{"formula": "one H trapped in an O vacancy in amorphous InGaZnO4", "case": "two H–Zn bonds (1.61 Å, 1.65 Å), first O neighbour of H at 2.50 Å, defect in the -1 charge state", "xc": "r²SCAN", "remark": "a learned potential made the glass; this method's wavenumbers just missed their lab check", "highest harmonic wavenumber of H [cm⁻¹]": 1823, "Bader charge of the hydrogen atom [e]": -0.42}
{"formula": "V_OH defect (one H inside an O vacancy) in a-In-Ga-Zn-O with In:Ga:Zn = 1:3:2", "case": "H bound to Ga/In at 1.72/1.83 Å, q = -1, no O closer to H than the one at 2.65 Å", "xc": "r²SCAN", "remark": "a learned potential made the glass; this method's wavenumbers just missed their lab check", "highest harmonic wavenumber of H [cm⁻¹]": 1592, "Bader charge of the hydrogen atom [e]": -0.45}
{"formula": "V_OH defect (one H inside an O vacancy) in a-In-Ga-Zn-O with In:Ga:Zn = 1:2:1", "case": "H bound to Zn/In at 1.68/1.98 Å, q = -1, no O closer to H than the one at 2.80 Å", "xc": "r²SCAN", "remark": "a learned potential made the glass; this method's wavenumbers just missed their lab check", "highest harmonic wavenumber of H [cm⁻¹]": 1442, "Bader charge of the hydrogen atom [e]": -0.49}
{"formula": "V_OH defect (one H inside an O vacancy) in a-In-Ga-Zn-O with In:Ga:Zn = 5:1:3", "case": "two H–In bonds (1.85 Å, 2.05 Å), first O neighbour of H at 2.83 Å, defect in the +1 charge state", "xc": "r²SCAN", "remark": "a learned potential made the glass; this method's wavenumbers just missed their lab check", "highest harmonic wavenumber of H [cm⁻¹]": 1401, "Bader charge of the hydrogen atom [e]": -0.43}
{"formula": "V_OH defect (one H inside an O vacancy) in a-In-Ga-Zn-O with In:Ga:Zn = 5:1:6", "case": "two H–Zn bonds (1.66 Å, 1.71 Å), first O neighbour of H at 2.60 Å, defect in the -1 charge state", "xc": "r²SCAN", "remark": "a learned potential made the glass; this method's wavenumbers just missed their lab check", "highest harmonic wavenumber of H [cm⁻¹]": 1648, "Bader charge of the hydrogen atom [e]": -0.47}
{"formula": "O vacancy holding one H in amorphous In-Ga oxide (In:Ga = 2:1)", "case": "charge state +1, H–Ga bond 1.57 Å, H–In bonds 2.19 and 2.32 Å, shortest H–O distance 2.40 Å", "xc": "r²SCAN", "remark": "a learned potential made the glass; this method's wavenumbers just missed their lab check", "highest harmonic wavenumber of H [cm⁻¹]": 1917, "Bader charge of the hydrogen atom [e]": -0.45}
{"formula": "interstitial H in amorphous In-Ga-Zn-O with an In:Ga:Zn atomic ratio of 10:1:1", "case": "charge -1, H coordinated to In at 1.79 Å, nearest-neighbour O of H at 2.51 Å", "xc": "r²SCAN", "remark": "a learned potential made the glass; this method's wavenumbers just missed their lab check", "highest harmonic wavenumber of H [cm⁻¹]": 1471, "Bader charge of the hydrogen atom [e]": -0.40}
{"formula": "O vacancy holding one H in amorphous In-Zn oxide (In:Zn = 1:2)", "case": "charge state -1, H–Zn bond 1.71 Å, H–In bonds 2.04 and 2.13 Å, shortest H–O distance 2.66 Å", "xc": "r²SCAN", "remark": "a learned potential made the glass; this method's wavenumbers just missed their lab check", "highest harmonic wavenumber of H [cm⁻¹]": 1363, "Bader charge of the hydrogen atom [e]": -0.49}
{"formula": "O vacancy holding one H in amorphous Ga-Zn oxide (Ga:Zn = 2:1)", "case": "H bound to Ga/Zn at 1.59/1.92 Å, q = +1, no O closer to H than the one at 2.54 Å", "xc": "r²SCAN", "remark": "a learned potential made the glass; this method's wavenumbers just missed their lab check", "highest harmonic wavenumber of H [cm⁻¹]": 1802, "Bader charge of the hydrogen atom [e]": -0.44}
{"formula": "an O vacancy holding one H in amorphous In-Ga oxide (In:Ga = 1:2)", "case": "charge -1, with H bonded to Ga at 1.53 Å, and 2.24 Å from the nearest O", "xc": "r²SCAN", "remark": "a learned potential made the glass; this method's wavenumbers just missed their lab check", "highest harmonic wavenumber of H [cm⁻¹]": 2046, "Bader charge of the hydrogen atom [e]": -0.41}
{"formula": "V_OH defect (one H inside an O vacancy) in a-In-Ga-Zn-O with In:Ga:Zn = 4:1:1", "case": "H bound to Ga/In at 1.63/1.93 Å, q = -1, no O closer to H than the one at 2.39 Å", "xc": "r²SCAN", "remark": "a learned potential made the glass; this method's wavenumbers just missed their lab check", "highest harmonic wavenumber of H [cm⁻¹]": 1736, "Bader charge of the hydrogen atom [e]": -0.48}
{"formula": "hydrogen interstitial (H_i) in amorphous In-Ga oxide with In:Ga = 3:1", "case": "q = -1, μ₃-H with r(In–H) = 1.92, 1.94, 2.43 Å and shortest r(O···H) = 2.44 Å", "xc": "r²SCAN", "remark": "a learned potential made the glass; this method's wavenumbers just missed their lab check", "highest harmonic wavenumber of H [cm⁻¹]": 1475, "Bader charge of the hydrogen atom [e]": -0.49}
{"formula": "interstitial H in amorphous In-Ga-Zn oxide (In:Ga:Zn = 3:2:1)", "case": "charge -1, with H bonded to In at 1.86 Å, In at 1.92 Å, and 2.36 Å from the nearest O", "xc": "r²SCAN", "remark": "a learned potential made the glass; this method's wavenumbers just missed their lab check", "highest harmonic wavenumber of H [cm⁻¹]": 1399, "Bader charge of the hydrogen atom [e]": -0.43}
{"formula": "O vacancy holding one H in amorphous In-Zn oxide (In:Zn = 1:1)", "case": "two H–Zn bonds (1.58 Å, 1.88 Å), first O neighbour of H at 2.79 Å, defect in the -1 charge state", "xc": "r²SCAN", "remark": "a learned potential made the glass; this method's wavenumbers just missed their lab check", "highest harmonic wavenumber of H [cm⁻¹]": 1690, "Bader charge of the hydrogen atom [e]": -0.40}
{"formula": "interstitial H in amorphous In-Ga-Zn-O with an In:Ga:Zn atomic ratio of 2:1:1", "case": "charge -1, H coordinated to In at 1.75 Å, nearest-neighbour O of H at 2.58 Å", "xc": "r²SCAN", "remark": "a learned potential made the glass; this method's wavenumbers just missed their lab check", "highest harmonic wavenumber of H [cm⁻¹]": 1677, "Bader charge of the hydrogen atom [e]": -0.40}
{"formula": "V_OH defect (one H inside an O vacancy) in a-In-Ga-Zn-O with In:Ga:Zn = 1:3:6", "case": "charge +1, H coordinated to Ga at 1.56 Å, nearest-neighbour O of H at 2.79 Å", "xc": "r²SCAN", "remark": "a learned potential made the glass; this method's wavenumbers just missed their lab check", "highest harmonic wavenumber of H [cm⁻¹]": 1879, "Bader charge of the hydrogen atom [e]": -0.39}
{"formula": "interstitial H in amorphous In-Ga-Zn-O with an In:Ga:Zn atomic ratio of 3:1:1", "case": "H bound to Zn/Ga at 1.63/1.79 Å, q = -1, no O closer to H than the one at 2.47 Å", "xc": "r²SCAN", "remark": "a learned potential made the glass; this method's wavenumbers just missed their lab check", "highest harmonic wavenumber of H [cm⁻¹]": 1568, "Bader charge of the hydrogen atom [e]": -0.44}
{"formula": "hydrogen interstitial (H_i) in amorphous Ga-Zn oxide with Ga:Zn = 1:1", "case": "two H–Zn bonds (1.58 Å, 1.80 Å), first O neighbour of H at 2.59 Å, defect in the -1 charge state", "xc": "r²SCAN", "remark": "a learned potential made the glass; this method's wavenumbers just missed their lab check", "highest harmonic wavenumber of H [cm⁻¹]": 1742, "Bader charge of the hydrogen atom [e]": -0.42}
{"formula": "hydrogen interstitial (H_i) in amorphous In-Zn oxide with In:Zn = 1:3", "case": "H bound to Zn/In at 1.61/1.87 Å, q = -1, no O closer to H than the one at 2.42 Å", "xc": "r²SCAN", "remark": "a learned potential made the glass; this method's wavenumbers just missed their lab check", "highest harmonic wavenumber of H [cm⁻¹]": 1642, "Bader charge of the hydrogen atom [e]": -0.40}
{"formula": "V_OH defect (one H inside an O vacancy) in a-In-Ga-Zn-O with In:Ga:Zn = 3:1:2", "case": "two H–In bonds (1.82 Å, 1.94 Å), first O neighbour of H at 2.58 Å, defect in the +1 charge state", "xc": "r²SCAN", "remark": "a learned potential made the glass; this method's wavenumbers just missed their lab check", "highest harmonic wavenumber of H [cm⁻¹]": 1503, "Bader charge of the hydrogen atom [e]": -0.42}
{"formula": "an O vacancy holding one H in amorphous In-Ga oxide (In:Ga = 1:5)", "case": "charge -1, with H bonded to Ga at 1.55 Å, Ga at 2.04 Å, and 2.47 Å from the nearest O", "xc": "r²SCAN", "remark": "a learned potential made the glass; this method's wavenumbers just missed their lab check", "highest harmonic wavenumber of H [cm⁻¹]": 1966, "Bader charge of the hydrogen atom [e]": -0.40}
{"formula": "interstitial H in amorphous In-Ga oxide (In:Ga = 1:1)", "case": "charge -1, with H bonded to Ga at 1.56 Å, and 2.44 Å from the nearest O", "xc": "r²SCAN", "remark": "a learned potential made the glass; this method's wavenumbers just missed their lab check", "highest harmonic wavenumber of H [cm⁻¹]": 1905, "Bader charge of the hydrogen atom [e]": -0.42}
{"formula": "interstitial H in amorphous In-Ga-Zn-O with an In:Ga:Zn atomic ratio of 2:1:2", "case": "two H–Ga bonds (1.60 Å, 2.12 Å), first O neighbour of H at 2.48 Å, defect in the -1 charge state", "xc": "r²SCAN", "remark": "a learned potential made the glass; this method's wavenumbers just missed their lab check", "highest harmonic wavenumber of H [cm⁻¹]": 1760, "Bader charge of the hydrogen atom [e]": -0.44}
{"formula": "interstitial H in amorphous In-Ga-Zn oxide (In:Ga:Zn = 2:2:1)", "case": "charge -1, with H bonded to Zn at 1.59 Å, In at 2.30 Å, and 2.52 Å from the nearest O", "xc": "r²SCAN", "remark": "a learned potential made the glass; this method's wavenumbers just missed their lab check", "highest harmonic wavenumber of H [cm⁻¹]": 1610, "Bader charge of the hydrogen atom [e]": -0.42}